DFT results

With PBE, we obtain for PdReTi₂ (space group Fm-3m, #225) a volume of 15.4 Å³/atom.

With r2SCAN+U+rVV10, we obtain for Cs2VBr6 (space group I4/mmm) a density of 4.47 g/cm³ and an energy above competing phases of 4 meV/atom.

Calculations on WNiLa₂O₆ (space group P2₁/c, #14) with r2SCAN yield a volume of 12.6 Å³/atom.

Calculations on LiRhPb (space group Pnma) with r2SCAN yield a density of 10.12 g/cm³, a cohesive energy of 3.56 eV/atom and a states at Fermi level of 0.48 per eV per atom.

With r2SCAN, we obtain for ScTb₃S₆ (space group C2/m, #12) (remark: 4f moments left out) a net moment of 0.00 μB/atom.

Calculations on Pt₅GdB₂ (space group Cmc2₁, #36) with r2SCAN yield an energy of formation of -0.69 eV/atom.

Calculations on CrCuF₆ (space group R-3, #148) (element: Cu) with r2SCAN+U+V yield a mean U by linear response in r2SCAN of 5.95 eV and a mean V to the ligands by linear response in r2SCAN of 0.91 eV.

Calculations on YTlCs₂I₆ (space group Fm-3m, #225) with HSEsol yield an energy of formation of -1.45 eV/atom.

With r2SCAN+rVV10, we obtain for Tl₁₀Cd₂Cs₅ (space group C2/m, #12) an energy of formation of -0.18 eV/atom.

With r2SCAN+U+rVV10, we obtain for MnH₃P₂O₈ (space group P-1, #2) a theoretical least direct gap of 2.78 eV.

Calculations on double perovskite InNaCs₂Br₆ with G0W0 with the Bethe-Salpeter equation (from r2SCAN) yield a theoretical optical gap by G0W0 and the Bethe-Salpeter equation of 3.81 eV, an energy of the lowest direct exciton by G0W0 and the Bethe-Salpeter equation of 3.81 eV and a theoretical binding energy of the exciton that the optical gap counts of 0.68 eV.

Calculations on RbMg(CO3)F (space group P-62m) with r2SCAN yield an electronic permittivity by r2SCAN of 2.34.

With r2SCAN, we obtain for Cr₂KCsTe₄ (space group R-3m, #166) a volume of 31.3 Å³/atom.

Calculations on Cu₃S₈ (space group R-3, #148) with r2SCAN+rVV10 yield a theoretical band gap of 0.00 eV.

With r2SCAN, we obtain for BaAgTeF (space group P4/nmm, #129) a theoretical band gap of 2.06 eV.

With PBE, we obtain for Sr2PdGe2O7 (space group C2/c) (compare: mixture) a volume in PBE of 14.93 Å³ per atom and a formation energy in PBE of -1.953 eV per atom.